Computed values

Q: What does rVV10 give for C4H5BrN2O in P-1?
A: The lowest optical phonon at the zone centre (negative if imaginary) is 35.36 cm⁻¹.

Task: estimate the DFT-PBEsol result for Ni2F5 in C2/c.
Answer: net magnetic moment 0.43 μB per atom

Q: What does hybrid DFT (HSE06) give for SnFe3 in Pm-3m (remark: doubtful)?
A: The formation energy is 0.00 eV per atom.

Q: What does r2SCAN+D3(BJ) give for Zr2I5Cl in Amm2?
A: The lattice constant a is 6.488 Å, the lattice constant b is 12.79 Å, the lattice constant c is 7.230 Å, the density is 4.720 g/cm³ and the mean distance to the nearest neighbour is 2.777 Å.

Q: What does hybrid DFT (HSE06) give for Cd2CrAl3O8 in R-3m?
A: The net magnetic moment is 0.21 μB per atom.

Q: What does DFT (LDA) give for NaCl-type SnTe (+1.5% axial strain in the [111] direction)?
A: The energy relative to the unstrained cell is 0.826 meV/atom and the uniaxial stress, positive in tension is 0.565 GPa.

Task: estimate the MS1 result for Ba2TiGeO6 in P4/mmm.
Answer: formation energy -2.77 eV per atom

Q: What does GLLB-SC give for B2SbAs in Cm (+1% uniaxial strain along [100])?
A: The mean electron effective mass is 0.28 electron masses.

Task: estimate the WC result for RhNiCu3Al5 in P4mm (ε_biax = -2% in the (100) plane).
Answer: density of states within about 0.2 eV of the Fermi level 0.284 states/eV per atom

Task: estimate the LDA+U result for Cs3SbO4 in Imm2.
Answer: mean electron effective mass 0.39 electron masses

Task: estimate the DFT-PBEsol result for KCN in R3m.
Answer: calculated smallest direct gap 5.442 eV

Q: What does rMGGAC give for Hf4CdC2As in P-6m2 (remark: doubtful)?
A: The refractive index at 589 nm is 2.783.

Q: What does PET-OMat-S (machine-learned potential) give for BaMgAgGa2 in F222?
A: The volume is 25.1 Å³ per atom.

Task: estimate the hybrid DFT (HSE06) result for KNa4Cl5 in Immm.
Answer: calculated smallest direct gap 6.295 eV, shear modulus (Hill average) 13.24 GPa, Young's modulus (Hill average) 33.22 GPa, Poisson's ratio (Hill average) 0.254, longitudinal speed of sound in a polycrystal 4.391 km/s and transverse speed of sound in a polycrystal 2.521 km/s

Task: estimate the DFT (LDA) result for IrPd2NiSi4 in Pm.
Answer: formation energy -0.62 eV per atom

Task: estimate the r2SCAN-L result for Mg3Y4Sn in R-3m.
Answer: calculated band gap 0.00 eV

Q: What does PET-MAD-S 1.6 (machine-learned potential) give for WPd in P4/nmm?
A: The shear modulus (Hill average) is 65.81 GPa, the Young's modulus (Hill average) is 179.7 GPa, the elastic constant C11 is 291.0 GPa, the elastic constant C12 is 248.9 GPa, the elastic constant C13 is 162.6 GPa and the elastic constant C33 is 287.1 GPa.

Q: What does SOGGA give for ZrFeGa5 in P4/mmm?
A: The density of states within about 0.2 eV of the Fermi level is 0.351 states/eV per atom.

Q: What does DFT-PBEsol give for Sc6Ru4FeCo in P4/mmm (+1% uniaxial strain along [100])?
A: The net magnetic moment is 0.12 μB per atom.

Q: What does vdW-DF-cx give for Cs3Ag2I in P4/mmm (+3% axial strain in the [100] direction)?
A: The calculated smallest direct gap is 1.196 eV.

Task: estimate the hybrid DFT (HSE06) result for Rb2LiAlH6 in Fm-3m.
Answer: onset of strong absorption (10 per μm) 5.868 eV, reflectance at 589 nm 8.750 %, refractive index at 589 nm 1.840, extinction coefficient at 589 nm 0.000, refractive index at 193 nm 2.658 and extinction coefficient at 193 nm 1.169

Q: What does DFT (r2SCAN) give for Pd5PbAs in P4/mmm (ε_biax = -2.4% in the (001) plane)?
A: The strain normal to the (001) plane is 2.981 %.

Q: What does TASK give for NaLiBa2Nb4O12 in I4/mmm (at p = 9 GPa)?
A: The density of states within about 0.4 eV of the Fermi level is 0.171 states/eV per atom.

Task: estimate the DFT (r2SCAN) result for Zr2TaNbGe2 in Immm.
Answer: formation energy -0.75 eV per atom